Compound & Case & Theory & Remark & ¹⁷O QCC (C_Q) [MHz] & Electric field gradient asymmetry parameter \\
\hline
amorphous InGaZnO4 & O atom (bonded to 1 In and 2 Ga; 2.58 Å from the defect) at interstitial H (charge +1; as a hydroxyl; nearest metals Ga at 2.4 Å, Ga at 2.7 Å, Zn at 2.7 Å, Ga at 2.8 Å and Ga at 3.2 Å) & DFT-r2SCAN & such values missed their lab check; a learned potential made the glass; includes a lasting rearrangement of the glass & 4.86 & 0.12 \\